Computed values

| crystal | symmetry | functional | result |
|---|---|---|---|
| C28H24N6NiO4S4 | P-1 | r²SCAN+rVV10 | average QTAIM atomic volume of N 19.2 Å³; average QTAIM atomic volume of H 5.1 Å³; average QTAIM atomic volume of Ni 13.9 Å³; average QTAIM atomic volume of C 10.0 Å³; average QTAIM atomic volume of O 17.4 Å³; average QTAIM atomic volume of S 26.6 Å³ |
| tetragonal TaNbPdPt | P4mm | r2SCAN | average QTAIM atomic volume of Ta 15.0 Å³; average QTAIM atomic volume of Nb 14.9 Å³; average QTAIM atomic volume of Pd 17.1 Å³; average QTAIM atomic volume of Pt 19.6 Å³ |
| tetragonal Ba2Sr5Bi3P2 | I4/mmm | r²SCAN+rVV10 | average QTAIM atomic volume of Ba 35.6 Å³; average QTAIM atomic volume of Sr 22.2 Å³; average QTAIM atomic volume of Bi 72.9 Å³; average QTAIM atomic volume of P 37.1 Å³ |
| orthorhombic SrCaMnTe3 | Cmcm | r²SCAN+rVV10 | average QTAIM atomic volume of Sr 21.2 Å³; average QTAIM atomic volume of Ca 14.4 Å³; average QTAIM atomic volume of Mn 16.0 Å³; average QTAIM atomic volume of Te 46.4 Å³ |
| rhombohedral Pd3Ge4 | R-3m | r2SCAN | average QTAIM atomic volume of Pd 18.0 Å³; average QTAIM atomic volume of Ge 16.9 Å³ |
| tetragonal Ca4Ir | I41/amd | r2SCAN | average QTAIM atomic volume of Ca 24.0 Å³; average QTAIM atomic volume of Ir 63.3 Å³ |
| Bi4CoFe3O12 | P1 | r²SCAN+U | average QTAIM atomic volume of Bi 19.1 Å³; average QTAIM atomic volume of Co 8.9 Å³; average QTAIM atomic volume of Fe 8.5 Å³; average QTAIM atomic volume of O 13.2 Å³ |
| scheelite-type RaMoO4 | - | r2SCAN | average QTAIM atomic volume of Ra 27.8 Å³; average QTAIM atomic volume of Mo 10.8 Å³; average QTAIM atomic volume of O 17.2 Å³ |
| C16H22N2O20P4Zn3 | P-1 | r²SCAN+rVV10 | average QTAIM atomic volume of N 13.8 Å³; average QTAIM atomic volume of H 4.0 Å³; average QTAIM atomic volume of Zn 9.6 Å³; average QTAIM atomic volume of C 9.2 Å³; average QTAIM atomic volume of P 3.5 Å³; average QTAIM atomic volume of O 16.3 Å³ |
| LiNiZnGa | F-43m | r2SCAN | average QTAIM atomic volume of Li 3.0 Å³; average QTAIM atomic volume of Ni 15.0 Å³; average QTAIM atomic volume of Zn 14.6 Å³; average QTAIM atomic volume of Ga 16.6 Å³ |
| orthorhombic La7AsN5 | Cmcm | r2SCAN | average QTAIM atomic volume of La 22.2 Å³; average QTAIM atomic volume of As 32.9 Å³; average QTAIM atomic volume of N 16.9 Å³ |
| tetragonal La2Au3ZnSi4 | P-4m2 | r2SCAN | average QTAIM atomic volume of La 21.5 Å³; average QTAIM atomic volume of Au 23.9 Å³; average QTAIM atomic volume of Zn 15.2 Å³; average QTAIM atomic volume of Si 16.2 Å³ |
| monoclinic ZrMoO4 | C2/m | r²SCAN+U | average QTAIM atomic volume of Zr 10.1 Å³; average QTAIM atomic volume of Mo 10.9 Å³; average QTAIM atomic volume of O 13.2 Å³ |
| orthorhombic Sr2Pd2In | Fdd2 | r2SCAN | average QTAIM atomic volume of Sr 20.8 Å³; average QTAIM atomic volume of Pd 29.2 Å³; average QTAIM atomic volume of In 30.2 Å³ |
| tetragonal Cs5Pt2At | I4/mcm | r2SCAN | average QTAIM atomic volume of Cs 40.4 Å³; average QTAIM atomic volume of Pt 43.6 Å³; average QTAIM atomic volume of At 69.5 Å³ |
| Sr3PtCu | P21/m | r2SCAN | average QTAIM atomic volume of Sr 26.8 Å³; average QTAIM atomic volume of Pt 44.2 Å³; average QTAIM atomic volume of Cu 39.4 Å³ |
| monoclinic Fe13Co2 | C2/m | r2SCAN | average QTAIM atomic volume of Fe 11.5 Å³; average QTAIM atomic volume of Co 12.0 Å³ |
| monoclinic Rb2KBiBr6 | P21/c | r²SCAN+rVV10 | average QTAIM atomic volume of Rb 29.5 Å³; average QTAIM atomic volume of K 21.2 Å³; average QTAIM atomic volume of Bi 21.7 Å³; average QTAIM atomic volume of Br 44.3 Å³ |
| tetragonal Nb2Ir2GaBi | I-42d | r2SCAN | average QTAIM atomic volume of Nb 15.1 Å³; average QTAIM atomic volume of Ir 24.2 Å³; average QTAIM atomic volume of Ga 15.2 Å³; average QTAIM atomic volume of Bi 23.5 Å³ |
| orthorhombic Ti2Bi3Sb | Fmm2 | r2SCAN | average QTAIM atomic volume of Ti 12.9 Å³; average QTAIM atomic volume of Bi 29.1 Å³; average QTAIM atomic volume of Sb 29.3 Å³ |
| tetragonal BaRh4Si4 | I4/m | r2SCAN | average QTAIM atomic volume of Ba 25.2 Å³; average QTAIM atomic volume of Rh 20.3 Å³; average QTAIM atomic volume of Si 12.6 Å³ |
| tetragonal CsV4Se8O24Cl | I4 | r²SCAN+U | average QTAIM atomic volume of Cs 43.2 Å³; average QTAIM atomic volume of V 7.1 Å³; average QTAIM atomic volume of Se 15.6 Å³; average QTAIM atomic volume of Cl 29.1 Å³; average QTAIM atomic volume of O 15.2 Å³ |
| hexagonal Zr2AsN | P63/mmc | r2SCAN | average QTAIM atomic volume of Zr 13.1 Å³; average QTAIM atomic volume of As 23.7 Å³; average QTAIM atomic volume of N 13.5 Å³ |
| rhombohedral ZnMnCr2O6 | R3 | r²SCAN+U | average QTAIM atomic volume of Zn 8.7 Å³; average QTAIM atomic volume of Mn 6.8 Å³; average QTAIM atomic volume of Cr 7.7 Å³; average QTAIM atomic volume of O 11.1 Å³ |